First-principles data

Formula & Space group & Case & Functional & Remark & Result \\
\hline
ordered Hf$_{0.5}$Zr$_{0.5}$O$_2$ & P$\bar{1}$ & Pd$_{Zr}$, chemically ordered alloy & DD-RSH-CAM & - & nearest-neighbour distance d$_{NN}$ of Pd (neighbour: O), charge 0 1.91 Å; off-centre displacement of the Pd atom at charge 0 0.30 Å; nearest-neighbour distance d$_{NN}$ of Pd (neighbour: O), charge -1 1.95 Å; off-centre displacement of the Pd atom at charge -1 0.30 Å; nearest-neighbour distance d$_{NN}$ of Pd (neighbour: O), charge -2 1.96 Å; off-centre displacement of the Pd atom at charge -2 0.79 Å \\
ferroelectric lithium tantalate & R3c & Pd$_{i}$ & HSE06 hybrid DFT & the guest may have taken a host atom's site & nearest-neighbour distance d$_{NN}$ of Pd (neighbour: O), charge +4 1.97 Å; nearest-neighbour distance d$_{NN}$ of Pd (neighbour: O), charge +3 2.01 Å; nearest-neighbour distance d$_{NN}$ of Pd (neighbour: O), charge +2 2.17 Å; nearest-neighbour distance d$_{NN}$ of Pd (neighbour: O), charge +1 2.14 Å; nearest-neighbour distance d$_{NN}$ of Pd (neighbour: O), charge 0 2.05 Å \\